Simulation summary

- Ba2Mg2BiSbH2 (space group P21/m), 2 + 2 superlattice: HSE06 density 5.226 g/cm³, mean distance to the nearest neighbour 2.789 Å, lattice constant a 9.351 Å, lattice constant b 4.677 Å, lattice constant c 9.531 Å, β of the conventional cell 90.00 °
- SnTaS3Se (space group Pmc2_1, No. 26): r2SCAN+rVV10 density 5.722 g/cm³, mean distance to the nearest neighbour 2.411 Å, lattice constant a 3.389 Å, lattice constant b 8.161 Å, lattice constant c 9.964 Å, mean distance from Sn to its 6 nearest neighbours 3.135 Å
- Ni2ZrSiGe (space group I4mm, No. 107), superlattice period 1 + 1: r2SCAN density 7.292 g/cm³, mean distance to the nearest neighbour 2.391 Å, lattice constant a 3.790 Å, lattice constant c 9.809 Å, mean distance from Si to its 5 nearest neighbours 2.262 Å, mean distance from Ge to its 5 nearest neighbours 2.334 Å
- Ir2VTa (space group P4/mmm, No. 123), superlattice period 3 + 3: r2SCAN density 17.29 g/cm³, mean distance to the nearest neighbour 2.705 Å, lattice constant a 2.816 Å, lattice constant c 22.39 Å, mean distance from V to its 12 nearest neighbours 2.709 Å, mean distance from Ta to its 12 nearest neighbours 2.809 Å
- Ir6MoMn (space group P-6m2, No. 187), superlattice period 1 + 1: r2SCAN density 18.98 g/cm³, mean distance to the nearest neighbour 2.701 Å, lattice constant a 5.485 Å, lattice constant c 4.380 Å, mean distance from Mo to its 12 nearest neighbours 2.724 Å, mean distance from Mn to its 12 nearest neighbours 2.720 Å
- Al2ZnAg4Mn (space group P4/mmm, No. 123): PBEsol density 8.109 g/cm³, mean distance to the nearest neighbour 2.743 Å, lattice constant a 4.129 Å, lattice constant c 7.276 Å, mean distance from Ag to its 12 nearest neighbours 2.808 Å
- TaSeS (space group R3m, No. 160), superlattice period 2 + 2: r2SCAN+D3(BJ) density 7.747 g/cm³, mean distance to the nearest neighbour 2.528 Å, lattice constant a 3.424 Å, lattice constant c 36.99 Å, mean distance from S to its 3 nearest neighbours 2.477 Å, mean distance from Se to its 3 nearest neighbours 2.580 Å
- PdCuHf2 (space group P2_1/m, No. 11), superlattice period 2 + 2: r2SCAN density 12.57 g/cm³, mean distance to the nearest neighbour 2.714 Å, lattice constant a 6.297 Å, lattice constant b 3.333 Å, lattice constant c 6.634 Å, β of the conventional cell 90.39 °